| compound | system | functional | remark | result |
|---|---|---|---|---|
| (001)-oriented monoclinic HfO2 on amorphous SiO2 | Si atom (bonded to 5 O at 1.65 to 1.83 Å; 2.3 Å from the defect's centre; 1.1 Å into the amorphous SiO2 from the interface) at interstitial H (charge +1; 1.5 Å into the amorphous SiO2 from the interface) in a stack | r2SCAN ΔSCF on HSE06 geometries | atoms' shifts narrowly missed their lab check; one small model of the interface; the frozen core made Si's shifts 12% too large in test molecules | core-level Si 2p binding-energy shift (relative to the mean line inside the amorphous SiO2 without the defect) 0.14 eV |
| reaction SiH3CH3* → CH3* + SiH3* on Si-terminated PtSi(011) (axes b < a < c) precovered with 6.3 Cl per nm² | supercell area of 1.58 nm² | rev-vdW-DF2 | this method missed its lab check on clean surfaces' barriers; the surface itself rearranges; only an estimate, as no saddle converged | activation barrier from the adsorbed reactant 2.08 eV; reverse activation barrier from the separately adsorbed products 1.69 eV |
| amorphous indium zinc oxide with an atomic In:Zn ratio of 1:5 | mean spectrum of 8 random O atoms, quenched structure 5, no defects, broadening of 1 eV, energy axis shifted so the ZnO peak matches experiment | r2SCAN with a full core hole | such values missed their lab check; a learned potential made the glass | onset of the O K-edge absorption (where the cross-section reaches 0.25 Mb) 531.92 eV; centroid of the O K-edge absorption (over 528 to 548 eV) 538.49 eV; peak energy of the O K-edge absorption (1st of 2 peaks) 534.8 eV; peak energy of the O K-edge absorption (2nd of 2 peaks) 537.3 eV |
| Ge (Fd-3m) with Mn on 1.56% of the Ge sites (6.8×10²⁰ cm⁻³) | periodic array of neutral dopants, at the undoped r2SCAN lattice, no spin-orbit coupling, conduction band edge taken at L | TASK on r2SCAN geometries | not checked against measurements; its carriers are neither clearly free nor bound | shift of the conduction band edge on doping (aligned at the host's cores) 0.094 eV; spectral weight kept by the conduction band edge 90 %; share of the conduction band edge on Mn 0.5 %; spin splitting of the conduction band edge (minority minus majority) -0.018 eV |